Computed values

| Compound | Space group | System | Method | Remark | Result |
|---|---|---|---|---|---|
| Al2OSe2 | Imm2 | - | HSE | - | cell parameter a 3.843 Å; b 10.79 Å; c-axis length 5.649 Å; density 3.233 g/cm^3; average nearest-neighbor distance ⟨d$_{NN}$⟩ 1.974 Å; mean O–neighbor distance (2 nearest neighbors) 1.692 Å |
| GaPtIrMn | I-4m2 | - | GGA-PBEsol | - | cell parameter a 3.970 Å; c-axis length 7.036 Å |
| SnAu$_{3}$Ag$_{5}$ | Imm2 | - | r²SCAN | doubtful: the k-mesh, or the interpolation on it, may be too coarse | cell parameter a 4.086 Å; b 8.929 Å; c-axis length 8.881 Å |
| Zr5Si3 | Fmmm | Ga substituting for Si (9-fold site), 1 in 12 | r²SCAN | - | cell parameter a 9.933 Å; b 9.922 Å; c-axis length 12.46 Å; ⟨d$_{NN}$⟩ (dopant site, 9-fold coordination) 2.772 Å; ΔV/V (per-atom volumes) 0.451 % |